DFT results

gaseous Zn(OH)2, name: dihydroxozinc by ωB97X-D3(BJ) → stockholder (Hirshfeld) charge on Zn 0.61 e, Hirshfeld q(OH) per ligand -0.31 e
gaseous ZnMe(O2CH)⁻, doublet, anion of: (formato)(methyl)zinc by ωB97X-D3(BJ) → stockholder (Hirshfeld) charge on Zn 0.03 e, Hirshfeld charge on the CH₃ ligand -0.40 e, Hirshfeld charge on the formato ligand -0.63 e, Hirshfeld spin density on Zn 0.77, Hirshfeld spin population ρ$_{s}$(CH₃) 0.15, Hirshfeld spin population on the formato ligand 0.09
gaseous ZnCl(NEt2)⁻, doublet, anion of: chloro(diethylamido)zinc by ωB97X-D3(BJ) → stockholder (Hirshfeld) charge on Zn 0.08 e, stockholder (Hirshfeld) charge on Cl -0.51 e, Hirshfeld charge on the NEt2 ligand -0.57 e, Hirshfeld spin density on Zn 0.76, Hirshfeld spin density on Cl 0.08, NEt2 Hirshfeld spin population 0.15
gaseous ZnEt⁻, singlet, anion of: ethylzinc by ωB97X-D3(BJ) → stockholder (Hirshfeld) charge on Zn -0.45 e, Hirshfeld charge of the ethyl ligand -0.55 e
gaseous ZnMe(Me-amd), name: (N,N'-dimethylacetamidinato)(methyl)zinc by ωB97X-D3(BJ) → stockholder (Hirshfeld) charge on Zn 0.49 e, Hirshfeld charge on the CH₃ ligand -0.25 e, Hirshfeld charge on the N,N'-dimethylacetamidinato ligand -0.24 e
gaseous ZnCl(iPr-amd)⁻, doublet, anion of: chloro(N,N'-diisopropylacetamidinato)zinc by ωB97X-D3(BJ) → stockholder (Hirshfeld) charge on Zn 0.07 e, stockholder (Hirshfeld) charge on Cl -0.51 e, Hirshfeld charge on the N,N'-diisopropylacetamidinato ligand -0.56 e, Hirshfeld spin density on Zn 0.78, Hirshfeld spin density on Cl 0.07, Hirshfeld spin population on the N,N'-diisopropylacetamidinato ligand 0.15
gaseous ZnCl(OSiH3)⁺, doublet, cation of: chloro(siloxo)zinc by ωB97X-D3(BJ) → stockholder (Hirshfeld) charge on Zn 0.75 e, stockholder (Hirshfeld) charge on Cl -0.17 e, Hirshfeld charge on the siloxo ligand 0.43 e, Hirshfeld spin density on Zn 0.02, Hirshfeld spin density on Cl 0.00, Hirshfeld spin population on the siloxo ligand 0.98
gaseous Zn(OAc)2⁺, doublet, rearranged, cation of: bis(acetato)zinc by ωB97X-D3(BJ) → stockholder (Hirshfeld) charge on Zn 0.76 e, Hirshfeld spin density on Zn 0.00
gaseous ZnCl2⁺, doublet, cation of: zinc dichloride by ωB97X-D3(BJ) → stockholder (Hirshfeld) charge on Zn 0.73 e, algebraically smallest Hirshfeld charge of an individual chlorine atom -0.11 e, highest q$_{Hirshfeld}$ among the Cl atoms 0.39 e, Hirshfeld spin density on Zn 0.02, lowest Hirshfeld spin population on a single Cl atom 0.04, highest Hirshfeld atomic spin density on any Cl atom 0.94
gaseous ZnCl(OH)⁺, doublet, cation of: chloro(hydroxo)zinc by ωB97X-D3(BJ) → stockholder (Hirshfeld) charge on Zn 0.79 e, stockholder (Hirshfeld) charge on Cl -0.12 e, Hirshfeld charge on the OH ligand 0.33 e, Hirshfeld spin density on Zn 0.03, Hirshfeld spin density on Cl 0.02, Hirshfeld spin population on the hydroxo ligand 0.96
gaseous ZnEt2(PMe3)⁺, doublet, cation of: diethyl(trimethylphosphine)zinc by ωB97X-D3(BJ) → stockholder (Hirshfeld) charge on Zn 0.45 e, least positive Hirshfeld charge on one ethyl ligand -0.13 e, most positive Hirshfeld charge on one ethyl ligand 0.17 e, Hirshfeld charge on the trimethylphosphine ligand 0.52 e, Hirshfeld spin density on Zn 0.11, lowest Hirshfeld spin population on one ethyl ligand 0.07
gaseous Zn(SiMe3)2⁺, doublet, cation of: bis(trimethylsilyl)zinc by ωB97X-D3(BJ) → stockholder (Hirshfeld) charge on Zn 0.37 e, Hirshfeld charge on each trimethylsilyl ligand 0.32 e, Hirshfeld spin density on Zn 0.20, Hirshfeld spin population on each trimethylsilyl ligand 0.40